DFT results

[rev-vdW-DF2] adsorbed CH₃NH₂ on Mo(321) (remark: this method missed its lab check): adsorption energy (negative values indicate binding) = -1.36 eV, formation energy relative to CH₄(g), NH₃(g) and H₂(g) = -0.33 eV
[HSE06 hybrid DFT] diamond cubic silicon, silicon–tin defect pair (Siᵢ–Sn_Si), net spin 0 μB at charge +2 and 1 μB at charge +1 (remark: one charge is never the lowest (negative U)): mass-weighted structural difference ΔQ = (Σ m_i ΔR_i²)^½ between charge states +2 and +1 = 2.49 amu^½ Å, max. atomic displacement, +2/+1 = 0.40 Å